Q: What does AM05 give for GeO₇SiY₂ (space group Cm, #8)?
A: The calculated smallest direct gap is 4.554 eV.

Task: estimate the RPBE result for a sheet of Hf3Zr2S10 (+0.5% uniaxial strain along a shortest lattice vector) (remark: doubtful).
Answer: me* 0.53 m_0

Task: estimate the PET-MAD-S 1.6 (machine-learned potential) result for AgAlLi₂ (space group F4̄3m, #216) (remark: without LO-TO splitting).
Answer: ω_max(Γ) 402 cm-1

Task: estimate the PBEsol+SOC result for ScTiO3 (space group Pm-3m) (at 4 GPa).
Answer: calculated electronic band gap 0.0 eV

Task: estimate the HSE06@PBE result for HgMgTe₃Zn (space group Cm, #8).
Answer: calculated electronic band gap 1.6 eV

Task: estimate the DFT-PBEsol result for GeO₁₆TiZr₆ (space group C2, #5) (remark: doubtful: it includes the strain energy of another functional's geometry).
Answer: formation energy per atom -3.2 eV/atom

Task: estimate the DFT-PBE result for YGaN2 (space group P4/mmm) (on the lattice of YInN2).
Answer: C33 160.4 GPa and C44 89.31 GPa

Task: estimate the DFT (LDA) result for IrPtSi (space group F4̄3m, #216).
Answer: density of states within about 0.2 eV of the Fermi energy 0.297 states/eV per atom and average Fermi velocity 10.46 10⁵ m/s